Q: What does HSE06 give for Re3 Se4 Te2 (space group P-3m1)?
A: The average DOS within approximately ±0.2 eV of the Fermi level is 0.606 states/eV per atom.

Q: What does GGA-PBEsol give for Nb1 Y4 Zn6 Zr1 (space group C2/m)?
A: The formation energy is -0.20 eV atom⁻¹.

Task: estimate the optPBE-vdW result for Al1 Ti1 Zn1 (space group P-6m2).
Answer: mean atomic volume 15.8 Å³/atom

Task: estimate the HSE06 result for Ge1 Hf1 O8 Si2 (space group Cmm2) (under 1.5 GPa).
Answer: calculated min. direct gap 4.690 eV

Task: estimate the GGA-PBEsol result for CaMgRh2N2 (space group P4/mmm).
Answer: calculated band-gap energy 0.00 eV

Task: estimate the mBEEF result for Ag1 Al2 La1 Pt2 (space group Cccm).
Answer: formation energy -0.95 eV atom⁻¹

Q: What does PET-MAD-S 1.6 (machine-learned potential) give for Al5 C3 N1 (space group P63mc) (-3% biaxial strain parallel to (10-10))?
A: The E(ε) − E(0) is 23.40 meV/atom and the mean biaxial stress (tension positive) is -11.49 GPa.

Task: estimate the LDA result for Sc2Rh6B (space group Fm-3m).
Answer: average DOS within approximately ±0.2 eV of the Fermi level 0.589 states/eV per atom

Task: estimate the MACE-MPA-0 (machine-learned potential) result for BaMg2Au (space group R3m).
Answer: compression modulus 28 GPa

Task: estimate the mBEEF result for Mg1 O5 Zr2 (space group Cmcm).
Answer: mean atomic volume 13.4 Å³/atom

Q: What does MACE-MPA-0 (machine-learned potential) give for In4Bi (space group P-3m1) (+0.8% uniaxial strain along [1-100])?
A: The mean atomic volume is 28.9 Å³/atom.

Q: What does r²SCAN give for VWCN (space group P3m1) (+1.6% uniaxial strain along [11-20]) (remark: doubtful)?
A: The electrical resistivity at 300 K is 25.1 uOhm cm.

Q: What does GGA-PBEsol give for C1 In1 Mo2 (space group R3m)?
A: The average DOS within approximately ±0.2 eV of the Fermi level is 0.580 states/eV per atom, the average band velocity magnitude at E_F is 4.449 10⁵ m/s, the G_Hill is 100.4 GPa, the polycrystalline Young's modulus (Hill) is 256.0 GPa, the second-order elastic constant C11 is 318.5 GPa and the second-order elastic constant C12 is 105.7 GPa.

Q: What does r²SCAN give for lithium metaborate (LiBO2) (space group Cc)?
A: The static dielectric constant is 4.9.

Task: estimate the LDA result for C1 Si1 Ti2 (space group P4/mmm).
Answer: average DOS within approximately ±0.4 eV of the Fermi level 0.254 states/eV per atom and largest normal-mode wavenumber at the simulation cell's Brillouin-zone center 557.3 cm⁻¹

Task: estimate the WC+SOC result for CsYTe2 (space group P-3m1).
Answer: calculated min. direct gap 1.214 eV

Q: What does SevenNet-0 (machine-learned potential) give for F1 K2 Rb1 Te1 (space group P4/mmm)?
A: The second-order elastic constant C44 is 8.51 GPa, the Poisson's ratio (Hill) is 0.301, the longitudinal sound speed in the polycrystalline material is 3.357 km s⁻¹, the speed of sound (shear waves, polycrystal) is 1.790 km s⁻¹ and the Debye temperature derived from elastic moduli is 189.2 K.

Q: What does mBEEF give for Hf1 N6 Nb1 Ti4 (space group P4/mmm) (remark: doubtful: it includes the strain energy of another functional's geometry)?
A: The formation energy is -1.67 eV atom⁻¹.

Q: What does r²SCAN give for wurtzite-derived Mg2SbN3 (-2.4% [001] uniaxial strain, lateral dimensions fixed)?
A: The E(ε) − E(0) is 5.014 meV/atom and the uniaxial normal stress (compression negative) is -4.679 GPa.

Q: What does SG4 give for Cu1 Rh5 (space group P4/mmm) (under 4 GPa)?
A: The calculated band-gap energy is 0.00 eV.

Q: What does HSE06 give for Al1 Ca1 O1 Sc2 (space group P4/mmm)?
A: The calculated band-gap energy is 0.00 eV.

Q: What does r2SCAN+rVV10 give for As3 Mg2 P1 Pb1 Si1 (space group P1)?
A: The formation energy is -0.33 eV atom⁻¹.

Task: estimate the r²SCAN result for Al4 Sr1 Y1 (space group F-43m).
Answer: formation energy -0.40 eV atom⁻¹

Q: What does OFR2 give for Nb2 Pd3 (space group Immm) (ε_[010] = +3%, uniaxial)?
A: The calculated band-gap energy is 0.00 eV.